Simulation summary

When gaseous FeO(OH) (name: hydroxooxoiron) is calculated with binary-encounter-Bethe (BEB) theory on G0W0 levels//ωB97X-D3(BJ) (remark: not checked against measurements; a ground state's spin is unsure), the peak electron-impact total ionization cross section (TICS) is 7.41 Å² and the energy of the electron-impact ionisation cross-section maximum is 98 eV.

When gaseous AsH2(SiMe3) (name: (trimethylsilyl)arsine) is calculated with binary-encounter-Bethe (BEB) theory on G0W0 levels//ωB97X-D3(BJ) (remark: this method missed its lab check), the peak electron-impact total ionization cross section (TICS) is 18.4 Å².

When gaseous AlF3 (name: aluminium trifluoride) is calculated with binary-encounter-Bethe (BEB) theory on G0W0 levels//ωB97X-D3(BJ) (remark: this method missed its lab check), the peak electron-impact total ionization cross section (TICS) is 5.62 Å².

When gaseous BH3(AsH3) (name: (arsine)trihydridoboron) is calculated with binary-encounter-Bethe (BEB) theory on Hartree-Fock orbitals with an ωB97M-V threshold (remark: this method missed its lab check), the peak electron-impact total ionization cross section (TICS) is 8.13 Å².

When gaseous TiCl2(OEt) (name: dichloro(ethoxo)titanium) is calculated with binary-encounter-Bethe (BEB) theory on G0W0 levels//ωB97X-D3(BJ) (remark: not checked against measurements), the peak electron-impact total ionization cross section (TICS) is 17.8 Å² and the energy of the electron-impact ionisation cross-section maximum is 75 eV.

We ran binary-encounter-Bethe (BEB) theory on G0W0 levels//ωB97X-D3(BJ) on gaseous WOCl4(OMe2) (name: tetrachloro(dimethyl ether)oxotungsten) (remark: not checked against measurements) and found that its peak electron-impact total ionization cross section (TICS) is 27.5 Å² and its energy of the electron-impact ionisation cross-section maximum is 74 eV.

We ran binary-encounter-Bethe (BEB) theory on Hartree-Fock orbitals with an ωB97M-V threshold on gaseous GeMe3(SiH3) (name: trimethyl(silyl)germane) (remark: this method missed its lab check) and found that its peak electron-impact total ionization cross section (TICS) is 16.7 Å².

When gaseous WCl4(OiPr)2 (name: tetrachlorodiisopropoxotungsten) is calculated with binary-encounter-Bethe (BEB) theory on Hartree-Fock orbitals with an ωB97M-V threshold (remark: not checked against measurements), the peak electron-impact total ionization cross section (TICS) is 33.5 Å² and the energy of the electron-impact ionisation cross-section maximum is 78 eV.